AlCoF₆ in R-3, rhombohedral; DFT (PBEsol); stiffness matrix element C13: 26.97 GPa; stiffness matrix element C33: 129.8 GPa; stiffness matrix element C44: 61.24 GPa; maximum local spin moment: 3.105 Bohr magnetons; ν_VRH: 0.028; aggregate compressional wave velocity V_P: 5.106 km s⁻¹
HfPtNiAl in F-43m, cubic; TPSS; E_form: -0.82 eV/atom
RuPdZn₂ in Fm-3m, cubic; MACE-MPA-0 (machine-learned potential); average volume per atom: 14.1 Å^3/atom
Pb₄SnSTe₄ in R3m, rhombohedral; DFT (PBEsol); crystallographic density D_x: 7.910 g/cm³; avg. NN distance r_NN: 3.120 angstrom; cell parameter a: 4.457 angstrom; c-axis length: 54.54 angstrom; Sn-site bond length averaged over the 6 nearest neighbours: 3.141 angstrom